DFT results

When a (11-20) film of CrNbC2 (about 7 Å thick (on the ordered crystal's own axes), with Al for the outermost Cr) is calculated with GGA-PBE (remark: doubtful), the calculated VBM–CBM gap is 0.00 eV.